Simulation summary

dissociation of an adsorbed C6 chain into 2 adsorbed CCC fragments on the Ru(10-15) surface, chain-C6: a chain of bare carbon atoms; RPBE//rev-vdW-DF2; activation barrier from the adsorbed reactant: 1.02 eV
CCCC(a) → 2 C2(a) over Mo(321); RPBE//rev-vdW-DF2; activation barrier from the adsorbed reactant: 0.19 eV
elementary step CF<sub>4</sub>* + * → CF<sub>3</sub>* + F* on Rh(211); RPBE//rev-vdW-DF2; activation barrier from the adsorbed reactant: 1.54 eV; energy of the transition state relative to the gas-phase reactant: 1.63 eV
bond scission in adsorbed NH<sub>2</sub> yielding NH* + H* on the Si/Ti-terminated (131) plane of the C54 polymorph of TiSi<sub>2</sub> (Miller indices for a < b < c); RPBE//rev-vdW-DF2; activation barrier from the adsorbed reactant: 1.21 eV
the reaction SiF2* → SiF* + F* on Ir(111); r²SCAN+rVV10//rev-vdW-DF2 (remark: the same calculation in rev-vdW-DF2 missed its lab check); activation barrier from the adsorbed reactant: 1.32 eV; energy of the transition state relative to the gas-phase reactant: -2.48 eV
Mo(NH<sub>2</sub>)(OH)(ad) → Mo(H<sub>2</sub>O)(NH)(ad) step on the Mo/N termination of β-Mo<sub>2</sub>N(001); optB88-vdW//rev-vdW-DF2 (remark: the same calculation in rev-vdW-DF2 missed its lab check; the program warned about an electronic state); activation barrier from the adsorbed reactant: 2.12 eV
elementary step CH<sub>3</sub>NHCH* + * → CH<sub>3</sub>NHC* + H* on Cu(111); rev-vdW-DF2 (remark: this method missed its lab check); activation barrier from the adsorbed reactant: 0.75 eV
reaction Mo((CH3)3CN)* → Mo(CH3C(CH2)(CH3)N)* + H* on Si-terminated tetragonal MoSi2(112); rev-vdW-DF2 (remark: this method missed its lab check; the barrier may be too low, as DFT didn't follow the whole path); activation barrier from the adsorbed reactant: 1.04 eV
the reaction Ti(NH)* → TiN* + H* on N/Ti-terminated TiN(100); rev-vdW-DF2 (remark: this method missed its lab check; the barrier may be too low, as DFT didn't follow the whole path); activation barrier from the adsorbed reactant: 0.74 eV